Calculations on ordered WRu3Al1.5Ga0.5 in I4mm with GGA-PBEsol yield a volume of 13.7 Å³/atom. With PET-OMAD-S (machine-learned potential), we obtain for MgZr2Rh in P4mm (+1.5% uniaxial strain along [110]) a volume of 19.2 Å³/atom. With r2SCAN meta-GGA, we obtain for YSi2TaS8 in I-4m2 an E_form of -1.05 eV/atom. With PBEsol+DMFT, we obtain for Ti2AlN in P63/mmc (-1% biaxial strain in the (0001) plane) a calculated electronic band gap of 0.00 eV. Measurements on unstrained Ti2AlN (MAX phase, P63/mmc) find a band gap of 0 eV (a metal, no gap). Calculations on HfAgPtZn in I-4m2 (on the lattice of HfRhPtZn) with GGA-PBEsol yield a density of states within about 0.2 eV of the Fermi energy of 0.515 states/eV per atom, an average Fermi velocity of 3.889 10⁵ m/s, a free-carrier plasma energy averaged over all directions of 4.046 eV, an intraband plasma frequency ωp (E ∥ ab) of 4.339 eV, an intraband plasma frequency ωp (E ∥ c) of 3.385 eV and a (ρλ)_avg over directions of 13.88 10⁻¹⁶ Ω m². With r2SCAN+SOC, we obtain for CuSbTe in Pmn2_1 a volume of 24.2 Å³/atom. With r2SCAN meta-GGA, we obtain for PdPt5Cu2 in I4/mmm a min. optical phonon freq. at Γ (imag. as negative) of 73.62 cm^-1. Calculations on Cs2CaH2F2 in I4/mmm with GGA-PBEsol yield a Debye temperature (elastic) of 229.7 K. Calculations on LaAl2B2 in P-3m1 with PET-MAD-S 1.6 (machine-learned potential) yield an E_form of -0.20 eV/atom. Calculations on YbNi4Au in F-43m with DFT-LDA (remark: doubtful) yield a volume of 12.6 Å³/atom. With r2SCAN meta-GGA, we obtain for H4NF-I (at 6 GPa) a calculated minimum direct band gap of 6.814 eV. Calculations on ordered Mg0.5Zn0.5S in P3m1 (at 2 GPa) with HSE06 hybrid DFT yield a calculated electronic band gap of 3.68 eV. Calculations on Cu2HgPbTe4 in I-42m with GGA-PBEsol yield a density of states within about 0.4 eV of the Fermi energy of 0.366 states/eV per atom. With r2SCAN meta-GGA, we obtain for HfSnGe2O8 in Pmmm a directional harmonic mean hole mass ⟨1/mh*⟩⁻¹ of 1.541 m₀. Calculations on Ir6Zn3Al2Ga in Immm (+2.4% shear strain between [001] and [010]) with r2SCAN+SOC yield a density of states within about 0.4 eV of the Fermi energy of 0.310 states/eV per atom. Calculations on ordered BeZnS0.5Te1.5 in Pm with HSE06 hybrid DFT yield a calculated electronic band gap of 2.04 eV. Calculations on CuZn2Al in I-4m2 with HSE06 hybrid DFT yield a Debye temperature (elastic) of 170.9 K. Calculations on MnCrB2 in Amm2 with r2SCAN+SOC yield a density of states within about 0.2 eV of the Fermi energy of 0.495 states/eV per atom, a maximum spin magnetic moment on a single atom of 2.627 Bohr magnetons and a largest magnitude of the atomic orbital moment μL of 0.010 Bohr magnetons. Calculations on ordered PbGe0.5Si0.5O4 in C2/m with r2SCAN meta-GGA yield a volume of 11.1 Å³/atom. Calculations on Hf2SnSSe5 in Cm (+3% uniaxial strain along [010]) with r2SCAN+D3(BJ) (remark: without LO-TO splitting) yield a highest-frequency Γ mode without LO–TO splitting of 287 cm^-1. Calculations on Si2SeS2 in Cc (on the lattice of Ge2SeS2) with HSE06 hybrid DFT yield a calculated minimum direct band gap of 2.921 eV. Calculations on YZn3Ru2 in Cmmm (on the lattice of YZn3Co2) with PBEsol+DMFT yield a largest screened d-shell local moment in the paramagnetic phase of 0.095 Bohr magnetons, a max. instantaneous d moment of 1.435 Bohr magnetons and a quasiparticle mass enhancement 1/Z of 1.110. Calculations on Ag2CdSiSSe3 in Cm (+2% biaxial strain in the (001) plane, other dimensions held) with HSE06 hybrid DFT (remark: without LO-TO splitting) yield a highest-frequency Γ mode without LO–TO splitting of 462 cm^-1. Calculations on Rb2LiIrBr6 in P-3m1 (-1.2% biaxial strain in the (11-20) plane) with GGA-PBEsol yield a volume of 29.0 Å³/atom.